compound, symmetry, functional, result
AuGeSc, F-43m, DFT (PBE), unit-cell edge length a 6.285 Å; crystallographic density Dx 8.416 g/cm3; mean nearest-neighbour (NN) spacing 2.721 Å
Ge6Si5Sn, P3m1, DFT (PBEsol), unit-cell edge length a 3.988 Å; c-axis length 19.61 Å; crystallographic density Dx 4.272 g/cm3; mean nearest-neighbour (NN) spacing 2.418 Å